First-principles data

amorphous 5:1:6 indium-gallium-zinc oxide, 12 O atoms (those within 4 Å of the defect) at an O vacancy (charge +2; the missing O was bonded to 4 Zn; nearest metals Zn at 2.0 Å, Zn at 2.1 Å, Zn at 2.1 Å, Zn at 2.3 Å and Ga at 3.3 Å)
functional: DFT-r2SCAN
remark: not checked against measurements; a learned potential made the glass; without the cell's charged background, about 0.2 eV higher per unit of positive charge
mean initial-state chemical shift in O 1s binding energy with respect to the same sites in the defect-free host: 0.02 eV

a-In-Zn-O (cation ratio In:Zn = 1:1), 10 non-hydroxyl O atoms (those within 4 Å of the defect) at interstitial H (charge +1; as a hydroxyl; nearest metals Zn at 2.3 Å, Zn at 2.3 Å, Zn at 2.6 Å, Zn at 2.9 Å and In at 3.0 Å)
functional: DFT-r2SCAN
remark: not checked against measurements; a learned potential made the glass; without the cell's charged background, about 0.2 eV higher per unit of positive charge
mean initial-state chemical shift in O 1s binding energy with respect to the same sites in the defect-free host: 0.07 eV